Simulation summary

## ordered In₀.₅Ga₀.₅Se₀.₅Te₀.₅ in R3m
PBE+D3(BJ) results
frequency of the lowest Γ-point optical mode (negative values denote imaginary frequencies): 40.78 cm-1

## BaFe2PAs in I4mm
GGA-PBE results
frequency of the lowest Γ-point optical mode (negative values denote imaginary frequencies): 92.28 cm-1

## ordered RuP₀.₅Sb₀.₅ in Pmn2₁
MACE-MPA-0 (machine-learned potential) results
frequency of the lowest Γ-point optical mode (negative values denote imaginary frequencies): 83.98 cm-1

## TaW₃Ag in Cm
PET-OMAD-S (machine-learned potential) results
frequency of the lowest Γ-point optical mode (negative values denote imaginary frequencies): 60.53 cm-1